DFT results

- Ta3NbMo2 (space group P4/mmm, #123): optB88-vdW DOS within ~0.4 eV of E_F 0.982 states/eV per atom